With r²SCAN+rVV10, we obtain for Hg3MnS2F6 (P-3m1, #164) (remark: the magnetic order is undecided) a net magnetic moment of 0.00 μB per atom.
Calculations on Zr3Os4Si2 (P-6, #174) with PBE yield a net magnetic moment of 0.00 μB per atom.
Calculations on NaCuCdSe2 (P3m1, #156) with r²SCAN yield a net magnetic moment of 0.00 μB per atom.
Calculations on SrSO4 (I-42m, #121) with HSE06 yield a net magnetic moment of 0.00 μB per atom.
Calculations on NbIr2B2 (Cc, #9) with PBE yield a net magnetic moment of 0.00 μB per atom.
With r²SCAN, we obtain for ZrCoNiGa (F-43m, #216) a net magnetic moment of 0.50 μB per atom.
Calculations on Mn2RuPd (Fm-3m, #225) with r²SCAN yield a net magnetic moment of 0.00 μB per atom.
With r²SCAN+rVV10, we obtain for CaCu5-type YNi5 a net magnetic moment of 0.31 μB per atom.
Calculations on BaCd2V2O8 (P-3, #147) with r²SCAN yield a net magnetic moment of 0.00 μB per atom.
With r²SCAN, we obtain for Pa3NbS4 (Pm-3m, #221) a net magnetic moment of 0.18 μB per atom.
Calculations on TiOsP (Ima2, #46) with PBE yield a net magnetic moment of 0.00 μB per atom.
Calculations on K2PbCl6 (P2_1/c, #14) with r²SCAN yield a net magnetic moment of 0.00 μB per atom.
With r²SCAN+U, we obtain for KFeBr3 (Pnma) a net magnetic moment of 0.00 μB per atom.
Calculations on ScPd2CuAu6 (Cmmm, #65) with r²SCAN yield a net magnetic moment of 0.00 μB per atom.
Calculations on hexagonal perovskite BaNiO3 with r²SCAN+rVV10 yield a net magnetic moment of 0.00 μB per atom.
With r²SCAN+U+rVV10, we obtain for ZnF2 (P-3m1) a net magnetic moment of 0.00 μB per atom.
Calculations on U2ScRh5B2 (P4/mbm, #127) with r²SCAN yield a net magnetic moment of 0.48 μB per atom.
Calculations on Na2MnCl6 (P4_2/mnm, #136) with PBE yield a net magnetic moment of 0.00 μB per atom.
Calculations on K3NaBe2F8 (P-3m1) with PBE yield a net magnetic moment of 0.00 μB per atom.
Calculations on LiCaCo(OH)6 (P-31c) with r²SCAN+rVV10 yield a net magnetic moment of 0.00 μB per atom.
Calculations on TlCrCl3 (C2/c, #15) with r²SCAN+U yield a net magnetic moment of 0.00 μB per atom.
Calculations on FeSiS3 (R3c, #161) with r²SCAN yield a net magnetic moment of 0.00 μB per atom.
Calculations on LaAuO2(SeO4) (C2/m, #12) with r²SCAN+rVV10 yield a net magnetic moment of 0.00 μB per atom.
With r²SCAN, we obtain for La2Co3O2Se4 (P-4m2, #115) a net magnetic moment of 0.00 μB per atom.